We ran HSE on interstitial H in amorphous In-Ga-Sn-Zn oxide (In:Ga:Sn:Zn = 2:1:1:2) (remark: a learned potential made the glass; not checked against measurements; some of its traps are shallow in r2SCAN, and may ionise in a larger cell) and found that its standard deviation across sites of the energy of a hydroxyl next to two trapped electrons relative to the hydride in charge state -1 is 0.42 eV. When H at an interstitial site in amorphous In-Y oxide (In:Y = 5:1 at. ratio) is calculated with HSE (remark: a learned potential made the glass; not checked against measurements; some of its traps are shallow in r2SCAN, and may ionise in a larger cell), the standard deviation across sites of the energy of a hydroxyl next to two trapped electrons relative to the hydride in charge state -1 is 0.36 eV. When H at an interstitial site in amorphous In-La oxide (In:La = 5:1 at. ratio) is calculated with DD-PBE0 (remark: a learned potential made the glass; not checked against measurements; some of its traps are shallow in r2SCAN, and may ionise in a larger cell), the standard deviation across sites of the energy of a hydroxyl next to two trapped electrons relative to the hydride in charge state -1 is 0.29 eV. When interstitial H in amorphous In2O3 (in cells of 150 atoms) is calculated with DD-PBE0 (remark: a learned potential made the glass; not checked against measurements; some of its traps are shallow in r2SCAN, and may ionise in a larger cell), the standard deviation across sites of the energy of a hydroxyl next to two trapped electrons relative to the hydride in charge state -1 is 0.60 eV.